Compound; Functional; Remark; Result
gas-phase reaction [LuF3]2 → 2 LuF3; r2SCAN-D4//PBE0-D3(BJ); not checked against measurements; enthalpy of dissociation at 298 K 276.3 kJ mol⁻¹
gas-phase reaction [InHCl2]2 → 2 InHCl2; ωB97M-V//PBE0-D3(BJ); not checked against measurements; "enthalpy of dissociation at 298 K 127.6 kJ mol⁻¹; Δ_rG (298 K, 1 bar) 77 kJ mol⁻¹; Δ_rG (500 K, 1 bar) 40 kJ mol⁻¹; Δ_rG (700 K, 1 bar) 4 kJ mol⁻¹"
gas-phase reaction [Ba(OtBu)2]2 → 2 Ba(OtBu)2; PBE0-D3(BJ); not checked against measurements; "enthalpy of dissociation at 298 K 210.8 kJ mol⁻¹; ΔS(298 K, 1 bar) for the reaction 245 J/(mol K)"
gas-phase reaction [B(NEt2)3]2 → 2 B(NEt2)3; ωB97M-V//PBE0-D3(BJ); "not checked against measurements; the dimer is a loose pair"; "enthalpy of dissociation at 298 K 35.7 kJ mol⁻¹; Δ_rG (298 K, 1 bar) -21 kJ mol⁻¹; Δ_rG (500 K, 1 bar) -60 kJ mol⁻¹; Δ_rG (700 K, 1 bar) -99 kJ mol⁻¹"
gas-phase reaction [InHMe2]2 → 2 InHMe2; ωB97M(2)//PBE0-D3(BJ); not checked against measurements; enthalpy of dissociation at 298 K 98.3 kJ mol⁻¹
the gas-phase reaction [MnI2]2 → 2 MnI2; ωB97M(2)//PBE0-D3(BJ); "not checked against measurements; a ground state's spin is unsure"; enthalpy of dissociation at 298 K 147.8 kJ mol⁻¹
gas-phase reaction [Hf(NEtMe)4]2 → 2 Hf(NEtMe)4; r2SCAN-D4//PBE0-D3(BJ); not checked against measurements; enthalpy of dissociation at 298 K 41.5 kJ mol⁻¹
gas-phase reaction [ZnCl(NEtMe)]2 → 2 ZnCl(NEtMe); PBE0-D3(BJ); not checked against measurements; "enthalpy of dissociation at 298 K 178.0 kJ mol⁻¹; ΔS(298 K, 1 bar) for the reaction 217 J/(mol K)"
gas-phase reaction [BCl2I]2 → 2 BCl2I; r2SCAN-D4//PBE0-D3(BJ); "not checked against measurements; the dimer is a loose pair"; enthalpy of dissociation at 298 K 8.2 kJ mol⁻¹
gas-phase reaction Sc2Cp4Cl2 → 2 ScCp2Cl; r2SCAN-D4//PBE0-D3(BJ); not checked against measurements; ΔH_diss(298 K) 153.0 kJ mol⁻¹
the gas-phase reaction [ZnH(NEt2)]2 → 2 ZnH(NEt2); r2SCAN-D4//PBE0-D3(BJ); not checked against measurements; enthalpy of dissociation at 298 K 121.7 kJ mol⁻¹
gas-phase reaction [Mg(OSiMe3)2]2 → 2 Mg(OSiMe3)2; ωB97M(2)//PBE0-D3(BJ); not checked against measurements; enthalpy of dissociation at 298 K 271.3 kJ mol⁻¹
gas-phase reaction Al2(N(CH3)2)6 → 2 Al(N(CH3)2)3; ωB97M-V//PBE0-D3(BJ); not checked against measurements; ΔH_diss(298 K) 203.3 kJ mol⁻¹
the gas-phase reaction W2O4Cl4 → 2 WO2Cl2; RPBE//PBE0-D3(BJ); not checked against measurements; ΔH_diss(298 K) -8.0 kJ mol⁻¹
the gas-phase reaction [SrEt2]2 → 2 SrEt2; CCSD(T)//PBE0-D3(BJ); not checked against measurements; enthalpy of dissociation at 298 K 254.7 kJ mol⁻¹
gas-phase reaction [Nb(NMe2)5]2 → 2 Nb(NMe2)5; PBE0-D3(BJ); "not checked against measurements; the dimer is a loose pair"; "enthalpy of dissociation at 298 K 28.4 kJ mol⁻¹; ΔS(298 K, 1 bar) for the reaction 206 J/(mol K)"
gas-phase reaction Cu3I3 → 3 CuI; r2SCAN-D4//PBE0-D3(BJ); not checked against measurements; ΔH_diss(298 K) 565.2 kJ mol⁻¹
gas-phase reaction [PbF2]2 → 2 PbF2; PBE0-D3(BJ); not checked against measurements; "enthalpy of dissociation at 298 K 166.4 kJ mol⁻¹; ΔS(298 K, 1 bar) for the reaction 167 J/(mol K)"
gas-phase reaction [GaEtCl2]2 → 2 GaEtCl2; PBE0-D3(BJ); -; "enthalpy of dissociation at 298 K 108.2 kJ mol⁻¹; ΔS(298 K, 1 bar) for the reaction 199 J/(mol K)"
gas-phase reaction Mo2Cl10 → 2 MoCl5; optB88-vdW//PBE0-D3(BJ); "not checked against measurements; a ground state's spin is unsure"; ΔH_diss(298 K) 56.4 kJ mol⁻¹
gas-phase reaction [BH2F]2 → 2 BH2F; ωB97M-V//PBE0-D3(BJ); not checked against measurements; "enthalpy of dissociation at 298 K 58.8 kJ mol⁻¹; Δ_rG (298 K, 1 bar) 10 kJ mol⁻¹; Δ_rG (500 K, 1 bar) -24 kJ mol⁻¹; Δ_rG (700 K, 1 bar) -57 kJ mol⁻¹"
the gas-phase reaction [Y(tBu)3]2 → 2 Y(tBu)3; ωB97M(2)//PBE0-D3(BJ); not checked against measurements; enthalpy of dissociation at 298 K 196.4 kJ mol⁻¹
the gas-phase reaction [ZnHF]2 → 2 ZnHF; PBE0-D3(BJ); not checked against measurements; "enthalpy of dissociation at 298 K 117.8 kJ mol⁻¹; ΔS(298 K, 1 bar) for the reaction 135 J/(mol K)"
gas-phase reaction Ta2F10 → 2 TaF5; RPBE//PBE0-D3(BJ); not checked against measurements; ΔH_diss(298 K) 25.7 kJ mol⁻¹
gas-phase reaction [NbH5]2 → 2 NbH5; ωB97M(2)//PBE0-D3(BJ); not checked against measurements; enthalpy of dissociation at 298 K 300.1 kJ mol⁻¹
gas-phase reaction [BCl2(NEt2)]2 → 2 BCl2(NEt2); ωB97M(2)//PBE0-D3(BJ); not checked against measurements; enthalpy of dissociation at 298 K 46.8 kJ mol⁻¹
gas-phase reaction [Zn(vinyl)Cl]2 → 2 Zn(vinyl)Cl; r2SCAN-D4//PBE0-D3(BJ); not checked against measurements; enthalpy of dissociation at 298 K 77.4 kJ mol⁻¹
gas-phase reaction Al2Cl6 → 2 AlCl3; ωB97M-V//PBE0-D3(BJ); -; "enthalpy of dissociation at 298 K 129.2 kJ mol⁻¹; Δ_rG (298 K, 1 bar) 79 kJ mol⁻¹; Δ_rG (500 K, 1 bar) 42 kJ mol⁻¹; Δ_rG (700 K, 1 bar) 7 kJ mol⁻¹"
gas-phase reaction [GaF3]2 → 2 GaF3; ωB97M-V//PBE0-D3(BJ); -; "enthalpy of dissociation at 298 K 168.2 kJ mol⁻¹; Δ_rG (298 K, 1 bar) 119 kJ mol⁻¹; Δ_rG (500 K, 1 bar) 84 kJ mol⁻¹; Δ_rG (700 K, 1 bar) 50 kJ mol⁻¹"
gas-phase reaction [BaEt2]2 → 2 BaEt2; ωB97M(2)//PBE0-D3(BJ); not checked against measurements; enthalpy of dissociation at 298 K 218.4 kJ mol⁻¹
gas-phase reaction Co2(CO)8 → 2 Co(CO)4; PBE0-D3(BJ); not checked against measurements; "ΔH_diss(298 K) 83.7 kJ mol⁻¹; reaction entropy change, ΔS_r, at 298 K and 1 bar 219 J/(mol K)"
gas-phase reaction [B(NCO)3]2 → 2 B(NCO)3; PBE0-D3(BJ); "not checked against measurements; the dimer is a loose pair"; "enthalpy of dissociation at 298 K 16.3 kJ mol⁻¹; ΔS(298 K, 1 bar) for the reaction 161 J/(mol K)"